First-principles data

formula, space group, system, method, remark, ΔE_sub [eV]
NiMn, P4/mmm, "point defect Hg_Ni, 1 in 18", r²SCAN+rVV10, doubtful: it includes the strain energy of another functional's geometry, 2.21
InAl4Sb5, Cm, "point defect Ge_Sb (site 2 of 5), 1 in 15", vdW-DF, doubtful: it includes the strain energy of another functional's geometry, 0.84
fluorite-type CoSi2, Fm-3m, "Pt substituting for Co, 1 in 8", vdW-DF-cx, doubtful: it includes the strain energy of another functional's geometry, 0.28
2H-SiC, P63mc, "P substituting for Si, under -0.75% of biaxial strain in the (0001) plane, 1 in 18", MACE-MPA-0+D3(BJ) (machine-learned potential), -, 1.14
Ge2Si3, C2/m, "point defect Ga_Ge (next to 1 Ge and 3 Si), 1 in 12", SevenNet-l3i5 (machine-learned potential), -, 0.13
InGa2Al3P6, Cm, "point defect Si_Ga, 1 in 6", PET-OMat-S (machine-learned potential), -, 0.61
TaS2 (tantalum(IV) sulfide), -, "point defect Cl_S in a sheet, 1 in 24", PET-OMAD-S (machine-learned potential), -, -0.35
WMoSe2S2, P-6m2, "point defect Ta_W, 1 in 4", DFT-PBE, doubtful: it includes the strain energy of another functional's geometry, -0.99
ZrNbS3Te, P3m1, "point defect Sc_Zr, 1 in 4", SevenNet-0 (machine-learned potential), doubtful: it includes the strain energy of another functional's geometry, -0.43
hcp hafnium, P63/mmc, "point defect Sc_Hf, 1 in 36", PET-OMAD-S (machine-learned potential), -, -0.05
Ga5Al2Sb7, Imm2, "In substituting for Ga (site 1 of 3), 1 in 10", DFT (LDA), doubtful: it includes the strain energy of another functional's geometry, 0.12
Sn2STe, R-3m, "point defect P_S, 1 in 7", DFT-PBEsol, -, 1.03
ZrSnS2Te2, P3m1, "point defect La_Zr, 1 in 4", PET-MAD-S 1.6 (machine-learned potential), doubtful: it includes the strain energy of another functional's geometry, -0.20
GeSi6, Cm, "point defect Sb_Ge (site 2 of 2), 1 in 6", PET-MAD-S 1.6 (machine-learned potential), -, 0.83
ThCr2Si2-type BaPd2As2, -, "point defect K_Ba, 1 in 5", r²SCAN+rVV10, doubtful: it includes the strain energy of another functional's geometry, 1.92
TiPtSi2, Pm, "point defect Ag_Pt (site 2 of 4), 1 in 8", DFT-PBE, doubtful: it includes the strain energy of another functional's geometry, 1.78